Computed values

formula	space group	theory	volume [Å³ per atom]
KPtIn6	P4/mmm	DFT (r2SCAN)	26.5
A-site-ordered perovskite LaCu3Ru4O12	-	DFT (r2SCAN)	10.4